First-principles data

- trigonal PbAs<sub>2</sub>O<sub>6</sub> (space group P-31m): r2SCAN formation enthalpy -1.39 eV per atom